First-principles data

An O atom (bonded to 4 In at 2.23 to 2.30 Å) in a-InGaZnO (In:Ga:Zn = 3:1:1) (defect-free quenched configuration #7) was studied in r2SCAN with semicore states (remark: such values missed their lab check; a learned potential made the glass), where its ¹⁷O NMR quadrupolar coupling parameter C_Q equals 2.55 MHz.